Simulation summary

Compound & Space group & System & Theory & Remark & Result \\
\hline
InGaZnO$_4$ & P2/m & $\mathrm{O_{i}}$, ordered cations, spin moment of 1 μB in the -1 charge state and 0 μB in the -2 charge state & DD-r2SCAN & one charge is never the lowest (negative U); such barriers missed their lab check, and real ones can be far lower & classical capture barrier from the configuration-coordinate curves (electron capture at charge -1) 0.06 eV; Marcus capture barrier (electron capture at charge -1) 0.03 eV \\
4H-SiC & - & $\mathrm{Co_{Si}}$, Si_h site, net magnetic moment 0 μB when the charge is +1 and 1 μB when it is 0 & HISS & such barriers missed their lab check, and real ones can be far lower & classical capture barrier from the configuration-coordinate curves (hole capture at charge 0) 0.25 eV; Marcus capture barrier (hole capture at charge 0) 0.21 eV \\
monoclinic HfO$_2$ & - & $\mathrm{Ru_{Hf}}$, net magnetization 2 μB (q = 0), 1 μB (q = -1) & HISS & the host also self-traps holes; from an extrapolated curve; such barriers missed their lab check, and real ones can be far lower & classical capture barrier from the configuration-coordinate curves (hole capture at charge -1) 1.39 eV \\
beta-Si$_3$N$_4$ & - & $\mathrm{Rh_{i}}$, net magnetization 2 μB (q = +1), 1 μB (q = 0) & r2SCAN meta-GGA & from an extrapolated curve; such barriers missed their lab check, and real ones can be far lower & classical capture barrier from the configuration-coordinate curves (electron capture at charge +1) 1.55 eV; classical capture barrier from the configuration-coordinate curves (hole capture at charge 0) 0.46 eV \\
Si & - & $\mathrm{Sn_{Si}}$–$\mathrm{S_{Si}}$ pair, net magnetization 0 μB (q = +2), 1 μB (q = +1) & DD-r2SCAN & such barriers missed their lab check, and real ones can be far lower & classical capture barrier from the configuration-coordinate curves (hole capture at charge +1) 1.40 eV; Marcus capture barrier (hole capture at charge +1) 1.69 eV \\
quartz (SiO$_2$) & P3$_2$21 & $\mathrm{Fe_{Si}}$, overall spin moment 4 μB when the defect charge is 0, 5 μB when it is -1, metastable arrangement when it is -1 & HSE06 hybrid DFT & from an extrapolated curve; such barriers missed their lab check, and real ones can be far lower & classical capture barrier from the configuration-coordinate curves (hole capture at charge -1) 0.45 eV \\
Ge & - & $\mathrm{Ge_{i}}$, net magnetization 0 μB (q = +2), 1 μB (q = +1) & HISS & one charge is never the lowest (negative U); one vibration describes it poorly; from an extrapolated curve; such barriers missed their lab check, and real ones can be far lower & classical capture barrier from the configuration-coordinate curves (electron capture at charge +2) 0.14 eV; Marcus capture barrier (electron capture at charge +2) 0.11 eV; Marcus capture barrier (hole capture at charge +1) 0.00 eV \\
GaN & - & $\mathrm{Ru_{Ga}}$, overall spin moment 1 μB when the defect charge is 0, 2 μB when it is -1, metastable arrangement when it is -1 & DD-r2SCAN & a lower electronic state was found; the carrier changes its orbital on the way; from an extrapolated curve; such barriers missed their lab check, and real ones can be far lower & classical capture barrier from the configuration-coordinate curves (hole capture at charge -1) 2.32 eV \\
monoclinic ZrO$_2$ & - & $\mathrm{V_{O}}$, 3-fold Zr-coordinated O site, mean distance 2.09 Å, total magnetic moment 0 μB for q = +2 and 1 μB for q = +1 & r2SCAN meta-GGA & the host also self-traps holes; such barriers missed their lab check, and real ones can be far lower & classical capture barrier from the configuration-coordinate curves (hole capture at charge +1) 0.85 eV; Marcus capture barrier (hole capture at charge +1) 0.79 eV \\